Simulation summary

crystal	system	method	remark	vertical emission energy if radiative (electron capture at charge -2) [eV]	vertical photoionization energy (hole release from charge -2) [eV]
α-Al2O3	C–vacancy complex (C_Al–v_O), net spin 1 μB at charge -2 and 0 μB at charge -3, in a metastable form at charge -2	DD-r²SCAN	it has rearranged away from the named sites; the same atoms are lower as another defect; one charge is never the lowest (negative U); a lower electronic state was found; such values missed their lab check	1.15	9.00